DFT results

NbCrN (P4/nmm), P substituting for N, 1 in 8 | HSE06 | substitution energy E_sub 4.3 eV